Compound, Space group, System, Method, Result
defect chalcopyrite CdGa2Te4, I-4, -, GGA-PBEsol, ΔE_f -0.33 eV per atom
ScInAl2O6, P-3m1, -, TPSS, orientationally averaged effective hole mass (harmonic average) 1.562 m_e
MnBi2S4, -, "sheet, +1% biaxial strain in its plane", revTPSS, EA 4.75 eV
SnGeSi, Imm2, under biaxial strain of +1.6% in the (100) plane, r²SCAN, largest Sn–ligand distance in the first coordination shell 2.775 Å; strain perpendicular to the (100) plane -0.768 %